Calculated properties

| Crystal | Space group | System | Method | Defect formation energy at the valence band maximum (q = -4) [eV] |
|---|---|---|---|---|
| Mo2Se3S | P3m1 | Va_Mo, site 1b at 1/3 2/3 0.49, in the growth that favours it most | r2SCAN+rVV10 with HSE06 band edges | 7.86 |